{"formula": "Ba₃BiAs₄", "sg": "Immm, #71", "xc": "rVV10", "GH [GPa]": 17.44, "E_Hill [GPa]": 45.48, "νH": 0.303, "polycrystalline P-wave velocity [km/s]": 3.341, "aggregate shear-wave velocity VS [km/s]": 1.774, "Debye temperature (elastic) [K]": 181.3}
{"formula": "Yb2PdAuSb2", "sg": "P-4m2", "xc": "SevenNet-l3i5 (machine-learned potential)", "GH [GPa]": 21.30, "E_Hill [GPa]": 58.04, "C11 [GPa]": 103.8, "C12 [GPa]": 52.18, "C13 [GPa]": 55.64, "C33 [GPa]": 98.44}
{"formula": "BeCdHgS₃", "sg": "P3m1, #156", "xc": "MACE-MPA-0 (machine-learned potential)", "GH [GPa]": 17.39, "E_Hill [GPa]": 47.40, "C11 [GPa]": 77.09, "C12 [GPa]": 44.82, "C13 [GPa]": 38.78, "C33 [GPa]": 128.5}
{"formula": "TiVSi", "sg": "P4/nmm, #129", "case": "cell parameters taken from HfVSi", "xc": "SevenNet-0 (machine-learned potential)", "GH [GPa]": 28.24, "E_Hill [GPa]": 77.46, "C11 [GPa]": 105.0, "C12 [GPa]": 98.59, "C13 [GPa]": 79.72, "C33 [GPa]": 195.4}
{"formula": "ZrPt₂Sn", "sg": "P4₂/mmc, #131", "xc": "SevenNet-0 (machine-learned potential)", "remark": "doubtful: it relaxed to a cell whose proportions differ from the given one's by over 8%", "GH [GPa]": 17.52, "E_Hill [GPa]": 50.34, "C11 [GPa]": 182.9, "C12 [GPa]": 166.6, "C13 [GPa]": 124.7, "C33 [GPa]": 120.0}
{"formula": "TiAg₂Al₅", "sg": "I4/mmm, #139", "case": "cell parameters taken from TiCo₂Al₅", "xc": "MACE-MPA-0 (machine-learned potential)", "GH [GPa]": 82.49, "E_Hill [GPa]": 220.6, "C11 [GPa]": 306.0, "C12 [GPa]": 142.2, "C13 [GPa]": 209.7, "C33 [GPa]": 318.5}
{"formula": "FeCo₂Rh", "sg": "I4/mmm, #139", "xc": "PET-OMat-S (machine-learned potential)", "GH [GPa]": 72.70, "E_Hill [GPa]": 180.9, "relative energy E_rel (reference: I-4m2 structure) [meV/atom]": 5.29, "νH": 0.244, "polycrystalline P-wave velocity [km/s]": 4.750, "aggregate shear-wave velocity VS [km/s]": 2.764}
{"formula": "HfMoSiC₃", "sg": "P3m1, #156", "xc": "PET-OMat-S (machine-learned potential)", "GH [GPa]": 55.14, "E_Hill [GPa]": 149.9, "C11 [GPa]": 276.5, "C12 [GPa]": 164.9, "C13 [GPa]": 126.1, "C33 [GPa]": 233.7}
{"formula": "Rb2RuI6", "sg": "Fm-3m", "xc": "MACE-MPA-0 (machine-learned potential)", "GH [GPa]": 3.81, "E_Hill [GPa]": 9.85, "C11 [GPa]": 11.70, "C12 [GPa]": 5.93, "C44 [GPa]": 4.60, "νH": 0.291}
{"formula": "W3MoCu2Co10", "sg": "P4/mmm", "xc": "PET-OMat-S (machine-learned potential)", "GH [GPa]": 114.5, "E_Hill [GPa]": 295.8, "C11 [GPa]": 424.0, "C12 [GPa]": 84.77, "C13 [GPa]": 195.6, "C33 [GPa]": 334.3}
{"formula": "ZrRuFePb", "sg": "F-43m, #216", "xc": "SevenNet-0 (machine-learned potential)", "GH [GPa]": 17.07, "E_Hill [GPa]": 49.43, "C11 [GPa]": 157.9, "C12 [GPa]": 155.9, "C44 [GPa]": 52.26, "νH": 0.447}
{"formula": "MgGeAs₂", "sg": "P-4m2, #115", "xc": "PET-OMat-S (machine-learned potential)", "GH [GPa]": 23.25, "E_Hill [GPa]": 60.35, "C11 [GPa]": 81.98, "C12 [GPa]": 23.93, "C13 [GPa]": 38.98, "C33 [GPa]": 81.45}
{"formula": "In₄GaAs₅", "sg": "I-4, #82", "xc": "DFT (r2SCAN)", "GH [GPa]": 31.79, "E_Hill [GPa]": 81.09, "C11 [GPa]": 95.70, "C12 [GPa]": 38.59, "C13 [GPa]": 46.13}
{"formula": "SrCoCuGa₂", "sg": "P4/mmm, #123", "xc": "MACE-MPA-0 (machine-learned potential)", "GH [GPa]": 32.40, "E_Hill [GPa]": 83.12, "C11 [GPa]": 186.9, "C12 [GPa]": 5.08, "C13 [GPa]": 13.51, "C33 [GPa]": 139.2}
{"formula": "Cs₄Au₂SbP", "sg": "Amm2, #38", "xc": "PET-OMat-S (machine-learned potential)", "GH [GPa]": 3.71, "E_Hill [GPa]": 10.17, "νH": 0.371, "polycrystalline P-wave velocity [km/s]": 1.813, "aggregate shear-wave velocity VS [km/s]": 0.821, "Debye temperature (elastic) [K]": 80.13}
{"formula": "Na₂ZnSnCl₆", "sg": "R3, #146", "xc": "DFT (PBEsol)", "GH [GPa]": 9.81, "E_Hill [GPa]": 26.70, "C11 [GPa]": 46.39, "C12 [GPa]": 25.57, "C13 [GPa]": 25.27}
{"formula": "Mg₂PdH₄", "sg": "I4/mmm, #139", "xc": "PET-MAD-S 1.6 (machine-learned potential)", "GH [GPa]": 47.18, "E_Hill [GPa]": 116.1, "C11 [GPa]": 131.6, "C12 [GPa]": 62.67, "C13 [GPa]": 17.92, "C33 [GPa]": 184.6}
{"formula": "FeNi₂Pd₂Cu₃", "sg": "P4mm, #99", "xc": "PET-OMat-S (machine-learned potential)", "GH [GPa]": 53.66, "E_Hill [GPa]": 144.7, "C11 [GPa]": 226.6, "C12 [GPa]": 98.68, "C13 [GPa]": 150.6, "C33 [GPa]": 176.0}
{"formula": "Sr3Ag2Zn2Sb4", "sg": "P-3m1", "xc": "PET-OMAD-S (machine-learned potential)", "GH [GPa]": 24.52, "E_Hill [GPa]": 62.50, "C11 [GPa]": 101.8, "C12 [GPa]": 36.26, "C13 [GPa]": 26.98, "C33 [GPa]": 54.72}
{"formula": "Cs₂MgGe", "sg": "Cmcm, #63", "case": "cell parameters taken from Cs₂MgPb", "xc": "SOGGA", "GH [GPa]": 3.07, "E_Hill [GPa]": 7.82, "νH": 0.273, "polycrystalline P-wave velocity [km/s]": 1.732, "aggregate shear-wave velocity VS [km/s]": 0.968, "Debye temperature (elastic) [K]": 89.58}
{"formula": "Ca₂AsH", "sg": "P4/nmm, #129", "xc": "PET-OMat-S (machine-learned potential)", "GH [GPa]": 33.64, "E_Hill [GPa]": 81.49, "C11 [GPa]": 79.39, "C12 [GPa]": 34.03, "C13 [GPa]": 17.32, "C33 [GPa]": 131.2}
{"formula": "W₁₁Ru", "sg": "Immm, #71", "xc": "PET-OMAD-S (machine-learned potential)", "GH [GPa]": 113.7, "E_Hill [GPa]": 302.4, "νH": 0.330, "polycrystalline P-wave velocity [km/s]": 4.872, "aggregate shear-wave velocity VS [km/s]": 2.452, "Debye temperature (elastic) [K]": 328.0}
{"formula": "V₄MoIr₅", "sg": "P4/mmm, #123", "xc": "MACE-MPA-0 (machine-learned potential)", "GH [GPa]": 127.3, "E_Hill [GPa]": 329.9, "C11 [GPa]": 493.6, "C12 [GPa]": 122.8, "C13 [GPa]": 190.5, "C33 [GPa]": 428.9}
{"formula": "CeCu2Al3", "sg": "P6/mmm", "xc": "SevenNet-0 (machine-learned potential)", "GH [GPa]": 33.82, "E_Hill [GPa]": 91.01, "C11 [GPa]": 131.1, "C12 [GPa]": 74.29, "C13 [GPa]": 77.77, "C33 [GPa]": 169.7}